{"compound": "monoclinic PtTa2S4Se2", "space_group": "C2/m", "system": "at 3 GPa", "method": "rev-vdW-DF2", "calculated energy band gap [eV]": 0.00}
{"compound": "tetragonal Ba2Cu4Sn3Bi", "space_group": "P-4m2", "system": "+2% biaxial strain in the (100) plane", "method": "HSE06", "calculated energy band gap [eV]": 0.00}
{"compound": "CaNiO", "space_group": "P42/mmc", "system": "on the lattice of CaNiN", "method": "optB86b-vdW", "calculated energy band gap [eV]": 0.00}
{"compound": "rhombohedral AgIn4", "space_group": "R-3m", "method": "HSE06", "calculated energy band gap [eV]": 0.00}
{"compound": "trigonal TaSnPtS6", "space_group": "P3m1", "method": "rev-vdW-DF2", "calculated energy band gap [eV]": 0.00}
{"compound": "tetragonal Ba3SrTi4O10", "space_group": "I4/mmm", "method": "HSE06", "calculated energy band gap [eV]": 0.00}
{"compound": "tetragonal MgMnSe2", "space_group": "P4/mmm", "system": "at 10 GPa", "method": "r²SCAN+SOC", "remark": "not the ground state", "calculated energy band gap [eV]": 0.00}
{"compound": "NiTiO3", "space_group": "R3", "method": "PBEsol+DMFT", "calculated energy band gap [eV]": 2.60}